Simulation summary

formula, space group, case, functional, result
SnSiGe2O8, P-1, -, DFT (LDA), average volume per atom 9.3 Å³ per atom
TaW₂, Fmmm, "(1 0 0) slab, 6.4 Å film", DFT-PBEsol, theoretical band gap 0.00 eV
PbBi, -, "(001) film, about 13 Å thick, with Ge for the outermost Pb", DFT-PBEsol, WF 4.41 eV
HfSeS, P2/m, -, PBE+D3(BJ), HfS₂–HfSe₂ mixing energy (P3̄m1 endmembers as reference) 3.076 meV atom⁻¹